Simulation summary

WC predicts that In substituting for Al in Sr3Al2Sn4 (space group C2/m) (1 in 6) has an average DOS within approximately ±0.4 eV of the Fermi level of 0.242 states/eV per atom.

rev-vdW-DF2 gives Ti5Nb5Mo2 (space group C2/m) an average DOS within approximately ±0.4 eV of the Fermi level of 1.454 states/eV per atom.

PBEsol predicts that S substituting for P in CaNi4AsP2 (space group P4/mmm) (1 in 8) has an average DOS within approximately ±0.4 eV of the Fermi level of 0.627 states/eV per atom.

PBEsol gives Ni₃PtLa₄ (space group Pmm2) an average DOS within approximately ±0.4 eV of the Fermi level of 0.806 states/eV per atom, a modulus of rigidity (Hill average) of 18.77 GPa, a Hill Young's modulus E_H of 51.69 GPa, a highest Γ-point phonon frequency of the simulation cell of 134.6 cm-1, a Poisson's ratio ν_H in the Hill approximation of 0.377 and a v_L (polycrystal) of 3.327 km s⁻¹.

HISS gives Ti2TaAg3Al6 (space group I4mm) an average DOS within approximately ±0.4 eV of the Fermi level of 0.392 states/eV per atom.

PBEsol predicts that a neutral Mo-site vacancy (V_Mo) (next to 2 Mo and 6 Ta) in Mo₅Ta₃ (space group P4/mmm) (cell size N_atoms = 32) has an average DOS within approximately ±0.4 eV of the Fermi level of 0.679 states/eV per atom.

r2SCAN+rVV10 predicts that Au substituting for Cu (site 1 of 2) in PdNi4Cu3 (space group P2/c) (1 in 12) has an average DOS within approximately ±0.4 eV of the Fermi level of 0.849 states/eV per atom, a degree of spin polarisation around E_F of -62.19 %, a net spin magnetic moment per cell of 11.43 Bohr magnetons and a max. atomic spin moment m_s of 0.776 Bohr magnetons.

r2SCAN gives Sc substituting for Ti in ZrTiPd (space group I4mm) (1 in 9) an average DOS within approximately ±0.4 eV of the Fermi level of 0.753 states/eV per atom.

HSE12s predicts that Mn substituting for Pt in PtAuAgZn (space group P4mm) (1 in 8) has an average DOS within approximately ±0.4 eV of the Fermi level of 0.239 states/eV per atom, a degree of spin polarisation around E_F of -3.42 %, a net spin magnetic moment per cell of 4.66 Bohr magnetons and a max. atomic spin moment m_s of 4.630 Bohr magnetons.

BEEF-vdW gives GaPdRu₂Sc₄ (space group R3̄m) an average DOS within approximately ±0.4 eV of the Fermi level of 0.543 states/eV per atom.

r2SCAN gives ordered Sn₀.₅Si₂.₅C (space group P4̄2m) an average DOS within approximately ±0.4 eV of the Fermi level of 0.344 states/eV per atom.

SCAN+rVV10 predicts that a Zr-on-Y substitution (Zr_Y) in GaScY (space group P4/nmm) (substituted fraction x = 1/8) has an average DOS within approximately ±0.4 eV of the Fermi level of 1.079 states/eV per atom.

r2SCAN predicts that Cu₂Au₄Sr₃ (space group C2/m) has an average DOS within approximately ±0.4 eV of the Fermi level of 0.375 states/eV per atom.

PBEsol gives Co₂TiAs₂ (space group P3̄m1) an average DOS within approximately ±0.4 eV of the Fermi level of 0.842 states/eV per atom.

PBEsol predicts that a neutral Te-site vacancy (V_Te) in Pd₅CrTe (space group P4/mmm) (cell size N_atoms = 28) (remark: not the ground state) has an average DOS within approximately ±0.4 eV of the Fermi level of 0.900 states/eV per atom, a degree of spin polarisation around E_F of 57.11 %, a net spin magnetic moment per cell of 12.12 Bohr magnetons and a max. atomic spin moment m_s of 3.008 Bohr magnetons.

HSE06 predicts that neutral Sb on the In site (Sb_In) (next to 4 Au, 3 In and 3 Sn) in Sn₃In₄Au₄Sb (space group P1) (cell size N_atoms = 36) has an average DOS within approximately ±0.4 eV of the Fermi level of 0.342 states/eV per atom.

r2SCAN+SOC predicts that a neutral P interstitial in In2BPAs2 (space group Imm2) (30-atom cell) has an average DOS within approximately ±0.4 eV of the Fermi level of 0.102 states/eV per atom.

PBEsol+SOC gives Zr2AlC (space group R-3m) an average DOS within approximately ±0.4 eV of the Fermi level of 0.423 states/eV per atom.

r2SCAN+D3(BJ) gives neutral Ta on the Hf site (Ta_Hf) (site 1 of 2) in TaHf₃Se₈ (space group P3̄m1) (cell size N_atoms = 36) an average DOS within approximately ±0.4 eV of the Fermi level of 0.311 states/eV per atom.

PBEsol gives Si substituting for As in Ag3AsSe4 (space group P-43m) (1 in 4) an average DOS within approximately ±0.4 eV of the Fermi level of 0.485 states/eV per atom.

r2SCAN predicts that Pt₃Ti₄Ta (space group Cmmm) has an average DOS within approximately ±0.4 eV of the Fermi level of 1.087 states/eV per atom and an energy relative to the composition-weighted average of Ta₅Pt₃ and Ti₅Pt₃ in their Cmmm forms of 1.931 meV atom⁻¹.

mBEEF predicts that Mg₁₅Sb (space group P6̄m2) has an average DOS within approximately ±0.4 eV of the Fermi level of 0.371 states/eV per atom.

r2SCAN gives Ag4PtCu3 (space group C2/m) an average DOS within approximately ±0.4 eV of the Fermi level of 0.262 states/eV per atom and an energy relative to the composition-weighted average of Pt₅Cu₃ and Ag₅Cu₃ in their R3̄m forms of -1.854 meV atom⁻¹.

TASK predicts that Pb₃La₅Se (space group P6₃/mcm) has an average DOS within approximately ±0.4 eV of the Fermi level of 0.545 states/eV per atom.